DFT results

Calculations on CsRb3Na2As2 [P3m1, #156] with r²SCAN yield an excess enthalpy over a mechanical mixture of P63/mmc Rb2NaAs and P63/mmc Cs2NaAs of 3.524 meV per atom.